{"formula": "Si(OEt)4 adsorbed on amorphous Al2O3 with 7.2 OH per nm²", "case": "non-dissociative adsorption, θ = 0.45 nm⁻²", "xc": "r²SCAN+rVV10", "remark": "one small patch, and a learned potential made the glass; the surface is metastable, as it has a lower form", "minimum O-Al distance between adsorbate O and surface Al [angstrom]": 2.03, "O-H(surf)···O hydrogen bond length (shortest, H···O) [angstrom]": 1.79, "largest change in d(C–O) from the free to the adsorbed molecule [angstrom]": 0.057, "largest change in d(Si–O) from the free to the adsorbed molecule [angstrom]": 0.048}